monoclinic In2O4Sr (space group P2_1/m) by HSE -> absorption edge at α = 10 μm⁻¹ 4.829 eV, reflectivity at 589 nm 8.936 %, RI at 589 nm 1.853, extinction coefficient at 589 nm 0.000, RI at 193 nm 2.111, extinction coefficient at 193 nm 0.359
orthorhombic Ag2SSnTe2 (space group Cmc2_1) by r2SCAN+D3(BJ) -> absorption edge at α = 10 μm⁻¹ 1.091 eV, reflectivity at 589 nm 29.54 %, RI at 589 nm 2.925, extinction coefficient at 589 nm 1.095, RI at 193 nm 1.713, extinction coefficient at 193 nm 1.871